Simulation summary

MnS2Se4Ta2 in P3m1, nonmagnetic calculation
functional: vdW-DF
DOS near EF (about ±0.4 eV): 0.768 states/eV per atom

Nb2SSe in Cm
functional: PBEsol
DOS near EF (about ±0.4 eV): 0.629 states/eV per atom

La-Ti-Nb-Bi compound La6TiNbBi10 in P-31m, ε_biax = -0.5% in the (0001) plane
functional: r2SCAN
DOS near EF (about ±0.4 eV): 0.496 states/eV per atom

TaNb2WSe8 (tantalum niobium tungsten selenide) in Pmm2
functional: LDA
DOS near EF (about ±0.4 eV): 0.582 states/eV per atom